First-principles data

[DFT (r2SCAN)] a-GaZnO (Ga:Zn = 1:2), O atom (neighbours Ga at 1.81 Å (which has 4 O), Ga at 1.83 Å (4 O), Zn at 2.01 Å (4 O)), defect-free, melt-quenched sample 3 (remark: not checked against measurements; a learned potential made the glass): initial-state O 1s core-level binding energy shift relative to the O average in the defect-free film = -0.06 eV
[hybrid DFT (HSE06)] hexagonal La2O3, substitutional chromium on the lanthanum site, total spin moment of 1 μB in the +2 charge state and 2 μB in the +1 charge state (remark: the carrier changes its orbital on the way; such barriers missed their lab check, and real ones can be far lower): classical e⁻ capture barrier (CCD curve crossing, q_initial = +2) = 1.41 eV, Marcus electron-capture barrier, q = +2 = 1.38 eV
[LC-ωPBE-D3(BJ)/SMD//B3LYP-D4] Si–N bond cleavage by HF at SiF2-NH in the SiF2NH(SiH2NH)3 ring (silicon nitride cluster model) in aqueous solution, 3 additional explicit H₂O, etchant at 1 mol L⁻¹, alternative pathway (associative) rather than the lowest found (remark: this method missed its lab check; ωB97M-V's Si-N barriers are far below those from measured etch rates): Gibbs free energy of activation ΔG‡ at 25 °C for the greatest climb from the reactants or any previously reached minimum = 39.5 kJ mol⁻¹
[HSE06 on r2SCAN geometries] a-GaZnO (Ga:Zn = 2:1), Ga atom (neighbours O at 1.81, 1.83, 1.86 and 1.87 Å; nearest metal Zn at 3.13 Å; 6.2 Å from the defect) at an O vacancy holding one H (charge 0; as H on metal; the missing O was bonded to 2 Ga and 1 Zn; nearest metals Ga at 1.8 Å, Ga at 1.8 Å, Zn at 2.2 Å, Ga at 3.0 Å and Zn at 3.1 Å) (remark: not checked against measurements; a learned potential made the glass; this method's Ga and In couplings were 30 to 70% too small in two measured radicals; the isotropic part lacks core polarization; this form is never the stable one in HSE06): a_iso for ⁶⁹Ga = 39.8 MHz, smallest-magnitude principal value of the ⁶⁹Ga hyperfine tensor = 38.2 MHz, principal ⁶⁹Ga hyperfine coupling constant of intermediate magnitude = 38.5 MHz, ⁶⁹Ga hyperfine principal value (largest in magnitude) = 42.7 MHz
[RPBE//rev-vdW-DF2] Ni(CH3N(CH3)CH2CHN(CH3)CH3)* → Ni* + CH3N(CH3)CH2CHN(CH3)CH3* on the Al-terminated NiAl(100) surface: Ea from the adsorbed reactant = 1.16 eV
[harmonic transition-state theory on r2SCAN+rVV10//rev-vdW-DF2] reaction Ru(Me-amd)2(CO)2* → Ru(CH3NC(CH3)NCH2)(Me-amd)(CO)2* + H* on Ru(10-15) precovered with 5.9 NH per nm², 1.69 nm² cell, Me-amd: N,N'-dimethylacetamidinate (remark: the same calculation in rev-vdW-DF2 missed its lab check on clean surfaces' barriers; the layer rearranges into a higher form than its reference, and a lower one may exist; the search may have missed a lower arrangement of the layer; may be too fast, as any rise to the separated fragments isn't counted): log10(k1/s⁻¹), forward step, T = 200 °C = 6.1, log10(k1/s⁻¹), forward step, T = 300 °C = 7.4, log10(k1/s⁻¹), forward step, T = 400 °C = 8.4, log10 γ (reaction probability per gas-phase collision with the surface, no blocking by the layer, 300 °C) = 0.0
[transition-state theory with Eckart tunneling on PW6B95-D3(BJ)//ωB97X-D3(BJ)] gas-phase ligand exchange Ru(Me-amd)2(CO)2 + SiH2I2 → Ru(Me-amd)I(CO)2 + SiH2IN(C(CH3)(NCH3))(CH3), Me-amd: N,N'-dimethylacetamidinate (remark: not checked against measurements; overstated, as the saddle lies below the reactants): log₁₀ of the second-order rate constant (cm³ molecule⁻¹ s⁻¹) in the infinite-pressure limit at 100 °C = -15.7, log₁₀ of the second-order rate constant (cm³ molecule⁻¹ s⁻¹) in the infinite-pressure limit at 200 °C = -16.0, log₁₀ of the second-order rate constant (cm³ molecule⁻¹ s⁻¹) in the infinite-pressure limit at 300 °C = -16.2, log₁₀ of the second-order rate constant (cm³ molecule⁻¹ s⁻¹) in the infinite-pressure limit at 400 °C = -16.3
[HSE06+D3(BJ)//r2SCAN+rVV10] H adatom on single-layer 1T-ZrS2 (remark: not checked against measurements; the program warned about an electronic state; may depend on the cell and k-mesh): atomic adsorption energy with respect to the isolated atom (negative means binding) = -1.386 eV
[RPBE at r2SCAN's lattice] monoclinic ZrO2, substitutional gallium on the zirconium site adjacent to substitutional nitrogen on the oxygen site, charge +3, at a 3-fold site of O, C1 symmetry, local vibrational mode: the highest of 2, mainly a stretch of O-N (remark: its lab check passed, but had no case like this): ν_harm = 1198 cm⁻¹
[HSE06 on r2SCAN geometries] a-InGaO (In:Ga = 3:1), O atom (bonded to 4 In; 3.57 Å from the defect) at an O vacancy holding one H (charge +1; as H on metal; the missing O was bonded to 4 In; nearest metals In at 2.2 Å, In at 2.4 Å, In at 2.6 Å, In at 2.7 Å and Ga at 2.9 Å) (remark: such values missed their lab check; a learned potential made the glass): C_Q (e²qQ/h) of ¹⁷O = 3.08 MHz
[optB88-vdW//rev-vdW-DF2] reaction PtF6(g) + 3/2 (CH3)2NNH2(g) → Pt(s) + CH3NCH2(g) + HCN(g) + 1/2 N2(g) + 6 HF(g) (remark: this method missed its lab check, putting depositions too far uphill): reaction energy (electronic) = -6.41 eV, ΔrG at 200 °C, pi = 1 bar for every gas = -10.97 eV, ΔrG at 300 °C, pi = 1 bar for every gas = -11.83 eV, ΔrG at 400 °C, pi = 1 bar for every gas = -12.70 eV
[DFT (r2SCAN)] amorphous In-Ga-Zn oxide (In:Ga:Zn = 1:3:2), O atom (bonded to 1 Ga and 2 Zn; to 1 In, 1 Ga and 2 Zn without the defect; 2.73 Å from the defect) at an O vacancy with one H 2.2 Å away (charge -1; as H on metal; the missing O was bonded to 3 Ga; the metals nearest to the vacant site are Ga at 1.6 Å, Ga at 1.6 Å, Ga at 2.5 Å, Ga at 3.2 Å and Ga at 3.3 Å) (remark: such values missed their lab check; a learned potential made the glass; metals trap two of the electrons, and in HSE06 such forms are almost never as stable as charge +1): C_Q (e²qQ/h) of ¹⁷O = -2.52 MHz, EFG tensor asymmetry = 0.33